DFT-r2SCAN predicts that the (10-10) surface of Al$_3$CuNb$_2$ (space group P6$_3$/mmc, #194) (4.4 Å thick film) has a mean distance to the nearest neighbour of 2.557 Å, a distance between the film's outermost nuclei of 3.144 Å and a shortest distance between two atoms of 2.508 Å.